Simulation summary

We ran r2SCAN+rVV10 on the etch step (*O)2SiF2 + HF(g) → (*O)SiF3 + *OH (HF breaking the Si-O back bond; once the site has reacted with 1 HF) on a-SiO$_2$ with F at an areal density of 4.1 × 10¹⁴ cm⁻² (at the Si that starts bonded to F at 1.56, F at 1.57, O at 1.60 and O at 1.60 Å, whose 1.60 Å bond breaks, 1.45 nm² cell) (remark: one patch of a glass that a learned potential made; one site of one small amorphous model; the surface is metastable, as it has a lower form) and found that its length of the newly formed Si–F bond in the product is 1.57 angstrom and its length of the newly formed O–H bond in the product is 0.97 angstrom. We ran PBEsol on HSE06 geometries on a lanthanum dopant on a hafnium site (La$_{\mathrm{Hf}}$) in polar orthorhombic hafnium oxide (space group Pca2$_1$) (charge 0, spin 1/2, about C1 symmetry, nucleus: O with 3 Hf at 2.11 to 2.24 Å and 1 La at 2.43 Å, 4.66 Å from the atom with the most spin) (remark: a lower, rearranged state exists; the electron may be partly the host's own) and found that its isotropic hyperfine parameter a for ¹⁷O is -2.77 MHz, its A$_{dip}$(¹⁷O) (A∥ = A$_{iso}$ + 2A_dip) is -5.53 MHz, its ¹⁷O C$_Q$ is -1.33 MHz and its spin-up minus spin-down electron count in the atom's Voronoi cell is 0.035 electrons.